Computed values

HfZr₅Ga₃N₃ (#8); DFT (r2SCAN); mean distance from Hf to its 3 nearest neighbours: 2.238 Å; mean distance from Zr to its 3 nearest neighbours: 2.269 Å
Hf7TiN4 (Imm2); DFT (r2SCAN); mean distance from Hf to its 3 nearest neighbours: 2.228 Å
Mg₃Hf₄Zr₂N₃ (#2); DFT (PBEsol); mean distance from Hf to its 3 nearest neighbours: 2.215 Å